Computed values

At the PBEsol level, AgLiF$_2$ [P4/mmm] shows a ΔE$_{mix}$ vs. Fm$\bar{3}$m LiF and Fm$\bar{3}$m AgF of 183.9 meV atom⁻¹.
At the optB88-vdW level, AgLi$_3$F$_4$ [Pm$\bar{3}$m] (remark: doubtful: the cell and its end members may not have kept one structure) shows a ΔE$_{mix}$ vs. Fm$\bar{3}$m LiF and Fm$\bar{3}$m AgF of 229.1 meV atom⁻¹.